Computed values

r²SCAN predicts that the (100) surface of HfTiO4 (I-4m2) (3.9 Å film) (remark: doubtful: it includes the strain energy of another functional's geometry) has a surface energy of 0.81 J/m². PBEsol gives a (10-10)-oriented wurtzite ZnTe surface (#186) (thickness t = 14.8 Å) a surface energy of 0.30 J/m². In the lab, ZnTe (F-43m) shows a surface energy of 0.56 J/m² ((110) face, fracture energy, fracture experiments). PBEsol predicts that a (010)-oriented orthorhombic intermetallic Pt3Au2Ag surface (#38) (thickness t = 4.2 Å) has a surface energy of 1.84 J/m². PET-OMAD-S (machine-learned potential) gives the (10-10) facet of hexagonal molybdenum nitride (MoN) (#194) (thickness t = 12.3 Å) a surface energy of 1.85 J/m². LDA gives the (110) facet of orthorhombic aluminum antimonide (AlSb) (#63) (thickness t = 12.5 Å) (remark: doubtful: it includes the strain energy of another functional's geometry) a surface energy of 0.58 J/m². SevenNet-0 (machine-learned potential) predicts that a (010)-oriented monoclinic GeSiO4 surface (#7) (thickness t = 7.1 Å) has a surface energy of 1.42 J/m². PBEsol gives a (010)-oriented monoclinic intermetallic InSn surface (#12) (thickness t = 8.2 Å) a surface energy of 0.50 J/m². Stillinger-Weber (force field) predicts that a (110)-oriented beta-HgS surface (#216) (thickness t = 16.6 Å) has a surface energy of 0.66 J/m². PET-MAD-S 1.6 (machine-learned potential) gives a (100)-oriented orthorhombic KO3Cl surface (#62) (thickness t = 6.9 Å) a surface energy of 0.12 J/m². PBEsol+D3 predicts that the (100) surface of In2GaAs3 (I-4m2) (6.2 Å film) (remark: doubtful: it includes the strain energy of another functional's geometry) has a surface energy of 0.79 J/m². PBEsol gives the (001) surface of rock-salt SnSb (Fm-3m) (12.2 Å film) a surface energy of 0.34 J/m². PET-OMat-S (machine-learned potential) predicts that a (010)-oriented orthorhombic intermetallic TaW2 surface (#69) (thickness t = 9.2 Å) has a surface energy of 2.94 J/m².